Simulation summary

Compound  Symmetry  System  Functional  Remark  Result
clean Cu(111)  -  RuO4 adsorbed on a full inhibitor layer of 1,2,4-triazole (bound by triazole → C2H2N3* + ½ H2; 5.4 per nm²), surface cell area 1.48 nm²  transition-state theory on optB88-vdW//r2SCAN+rVV10  not checked against measurements; it binds more strongly between the inhibitors; with estimated vibrations  Arrhenius activation energy of molecular desorption (250 °C) 0.43 eV; log10 of the rate constant of molecular desorption in s⁻¹ (150 °C) 10.3; log10 of the rate constant of molecular desorption in s⁻¹ (250 °C) 11.3; log10 of the rate constant of molecular desorption in s⁻¹ (350 °C) 11.9
Si-terminated MnP-type RhSi(011) with Sb substituted for one Rh atom 3.3 Å below the surface  -  b < a < c setting  rev-vdW-DF2  this method missed its lab check on pure metals; a whole plane shifted sideways, so it may depend on the slab's size; metastable, as a structure with a displaced host atom lies lower  substitution energy (Sb taken from gaseous SbH3 minus 3/2 H2, Rh returned to solid Rh) 1.93 eV
W(CO)6 adsorbate on the clean (110) surface of tantalum  -  coverage 0.81 per nm², reacted: split into WC5O5 (on Ta) and CO (on Ta), 1 W-C bond opened  rev-vdW-DF2  the same calculation in r2SCAN+rVV10 missed its lab check; other products may be lower  reactive adsorption energy from the gas (negative if exothermic) -8.26 eV
4-atom Ta cluster on the Ti(0001) surface  -  most stable isomer lying flat on the surface  DFT (PBEsol)  the program warned about an electronic state; the slab's magnetism may be an artefact  shortest Ta-Ta distance within the cluster 2.61 Å; shortest distance to a surface Ti atom 2.43 Å; net Hirshfeld spin moment on the cluster 0.0 μB; adhesion energy against the free cluster frozen in this shape (positive if bound) 15.17 eV
amorphous In-Ga-Zn-O (In:Ga:Zn = 1:2:1)  -  O atom (bonded to 2 In and 2 Zn; 3.78 Å from the defect) at an O vacancy holding two H (charge +2; as one H on metal and a hydroxyl; the missing O was bonded to 1 In, 2 Ga and 1 Zn; nearest metals Zn at 1.8 Å, In at 2.0 Å, Ga at 2.4 Å, Ga at 2.8 Å and Ga at 3.2 Å)  LAK on r2SCAN geometries  such values missed their lab check; a learned potential made the glass; includes a lasting rearrangement of the glass  quadrupole coupling C_Q of ¹⁷O 1.45 MHz
3C-CSi  -  point defect Li_i, charge state +1  HSE06 hybrid DFT  -  on-site force constant of Li (in any direction) 14.7 eV/Å²
a 4-layer stack of WS2 in AbA BcB CaC AbA stacking  -  sites lettered from the bottom, anions in capitals  HSE06 on r2SCAN+rVV10 geometries  not checked against measurements  mean electrostatic potential at layer 2's atoms minus layer 1's (from the bottom) -41.8 mV; mean electrostatic potential at layer 3's atoms minus layer 2's (from the bottom) -49.1 mV; mean electrostatic potential at layer 4's atoms minus layer 3's (from the bottom) -54.1 mV
bixbyite In2O3  Ia-3  Mn on In's site, charge +1, spin 3/2, on the In site with 6 O at a mean 2.18 Å, about S6 symmetry, nucleus: In with 6 O at 2.11 to 2.22 Å, 3.82 Å from the atom with the most spin, mean of 6 alike  r2SCAN on HSE06 geometries  -  quadrupole coupling eQVzz/h of ¹¹⁵In -131 MHz; net spin on the atom (in its Voronoi cell) 0.001 electrons
Si0.5Ge0.5(100)-(2×1), with one H on each dimer atom, after replacing 6.5 H per nm² by F  -  reaction H(surface) + HF(g) → F(surface) + H2(g), 1.23 nm² cell  rev-vdW-DF2//r2SCAN+rVV10  r2SCAN+rVV10 missed its lab check on metals; a rebuilt layer, which a real surface needn't reach; one random arrangement of the alloy  mean reaction energy (from zero up to this coverage) -0.82 eV; mean reaction energy (from 4.9 per nm² up to this coverage) -0.61 eV
cubic O3Y2  No. 206  point defect Ba_Y, Wyckoff 8a site with 6 O neighbours, mean distance 2.28 Å, chemical potentials set to the elemental phases  HSE06 hybrid DFT  a hybrid suits this metal reservoir poorly; not checked against measurements  formation energy with Fermi level in mid gap 4.14 eV; most stable charge with Fermi level in mid gap -1 e; formation energy with Fermi level at valence band top (charge +1) 5.69 eV; formation energy with Fermi level at valence band top (charge 0) 6.20 eV; formation energy with Fermi level at valence band top (charge -1) 6.97 eV
gaseous TaH4⁺  -  singlet, cation of: tantalum tetrahydride  ωB97X-D3(BJ)  -  Ta-H distance (center to ligand) 1.728 Å; smallest H-Ta-H angle 109 degrees; largest H-Ta-H angle 110 degrees
O2 adsorbate on the clean (110) surface of tungsten  -  molecular adsorbate, areal density 0.88 nm⁻²  r2SCAN+rVV10  at best metastable, as a reacted form is lower in r2SCAN+rVV10  shortest bond from adsorbate O to surface W 1.82 Å; largest change in O-O bond length on adsorption 0.067 Å
wurtzite OZn  -  point defect Au_Zn, charge 0, spin 1/2, about Cs symmetry, nucleus: O with 4 Zn at 1.97 to 2.00 Å, 5.31 Å from the atom with the most spin  HSE06 hybrid DFT  rough, as it's sensitive to the k-mesh  isotropic ¹⁷O hyperfine coupling a -3.35 MHz; axial ¹⁷O hyperfine coupling b (A∥ = a + 2b) -1.36 MHz
adsorbed CH3CHO on the Ru/Si-terminated (110) surface of CsCl-type RuSi  -  -  r2SCAN+rVV10//rev-vdW-DF2  the same calculation in rev-vdW-DF2 missed its lab check on binding energies  harmonic free energy of adsorption at 10 Pa (200 °C) 0.56 eV; harmonic free energy of adsorption at 10 Pa (300 °C) 0.83 eV; harmonic free energy of adsorption at 10 Pa (400 °C) 1.10 eV
third transition state (TS3) in the mechanism by which HF breaks the B–N bond of B(OH)2-NHSiH3 (a cluster representing SiBN) in water  -  3 further explicit waters, etchant at 1 mol/L, associative path; at this point: B-N breaks  B3LYP-D4/C-PCM  -  B-N distance (bond to the leaving group) 2.314 Å; magnitude of the imaginary frequency 132 cm-1
antipolar orthorhombic (Pbca) Hf0.5Zr0.5O2 with Ge on 6.25% of the cation sites  -  clamped to the polar phase's (001) plane at 0% biaxial strain, in its own lowest orientation, one quasi-random Hf15Zr15Ge2O64 cell  HSE06 on r2SCAN+rVV10 geometries  not checked against measurements  energy relative to the polar Pca21 film 29.7 meV per formula unit
H/Si(100)-(2×1) at one H per dimer atom  -  reaction Si-H* + MoCl5 → Si-Cl* + MoHCl4 at a full inhibitor layer of butylphosphonic acid (bound by BuPO3H2 + H* → PC4H10O3* + H2; 5.1 per nm²), less one molecule per cell,, surface cell area 1.18 nm²  rev-vdW-DF2//r2SCAN+rVV10  not checked against measurements  reaction energy (from the separated reactants to the adsorbed products) -0.09 eV; reaction energy (from the separated reactants to the separated products) 0.57 eV
zinc-blende AlAs  -  point defect In_Al, defect conc. 1E20/cm³, charge 0  PBEsol (partly with r2SCAN force constants) + T-matrix and Boltzmann transport  the same calculation in r2SCAN missed its lab check  reduction of the lattice thermal conductivity at 300 K 53 %; added thermal resistivity at 300 K 16 m K/kW
Mo  Im-3m  Pt on Mo's site at the 1/2⟨111⟩ screw dislocation, Burgers vector 1/2⟨111⟩, line along ⟨111⟩, one defect per 8.1 Å of line  DFT (PBEsol)  the same calculation in r2SCAN missed its lab check in other metals  binding energy to the dislocation (positive if they attract) 1.07 eV
the first transition state in the aqueous oxidation of the Si-Ge bond of Si(GeH3)(OH)2-GeH3 (a cluster model of SiGe) by HO2⁻  -  3 further explicit waters, etchant at 1 mol/L, multistep oxidation; at this point: Si-O forms  B3LYP-D4/C-PCM  -  Si-Ge distance (bond to the leaving group) 2.389 Å; magnitude of the imaginary frequency 84 cm-1; Si-O distance (forming bond) 2.422 Å; angle between the forming bond and the bond to the leaving group 77 degrees
amorphous SiO2 with 4.1 OH per nm²  -  reaction HCOOH → O2CH* + H* (by O-H scission, opening one of the surface's Si-O bonds), 1.45 nm² cell  r2SCAN+rVV10  this method missed its lab check on barriers; a lower path may exist; one patch of a glass that a learned potential made; the slab has a lower form  activation barrier (from the adsorbed state) 1.19 eV; transition-state energy (relative to the separated reactants) 0.28 eV
(0001)-oriented wurtzite Al0.75Sc0.25N between shorted (110)-oriented molybdenum electrodes  -  8 cation planes thick, ordered alloy with zigzag chains of the rarer cation, bcc Mo strained to fit the film, abrupt single-domain model, at the interface that the polarization points away from  r2SCAN+rVV10  not checked against measurements; the electrode is strained by up to 6.3%  areal density of contacts from the film's N to the electrode's Mo 20.9 per nm²; shortest length of contacts from the film's N to the electrode's Mo 2.10 Å; mean length of contacts from the film's N to the electrode's Mo 2.35 Å; areal density of contacts from the film's Al to the electrode's Mo 18.1 per nm²; shortest length of contacts from the film's Al to the electrode's Mo 2.76 Å; mean length of contacts from the film's Al to the electrode's Mo 2.98 Å
amorphous In-Zn-O with In:Zn = 1:5  -  O atom (bonded to 3 Zn; 2.78 Å from the defect) at an O vacancy holding one H (charge -1; as H on metal; the missing O was bonded to 4 Zn; nearest metals Zn at 1.8 Å, Zn at 1.9 Å, Zn at 2.2 Å, Zn at 2.8 Å and Zn at 3.4 Å)  HSE06 on r2SCAN geometries  such values missed their lab check; a learned potential made the glass; it may ionize in a larger cell; metals trap two of the electrons, and in HSE06 such forms are almost never as stable as charge +1  quadrupole coupling C_Q of ¹⁷O 3.20 MHz
amorphous Al2O3 with 7.2 OH groups/nm²  -  I atom (bonded to Ti; accepting an H bond from O; one of 3 alike) of intact adsorbed TiI4, θ = 0.90 nm⁻²  PBEsol ΔSCF on r2SCAN+rVV10 geometries  not checked against measurements; one small patch, and a learned potential made the glass; the surface is metastable, as it has a lower form; partly dissociated, with a bond stretched by over 18%; a bond of the surface opens  core-level I 3d5/2 binding-energy shift (relative to I bonded to Ti in gaseous titanium tetraiodide) -2.24 eV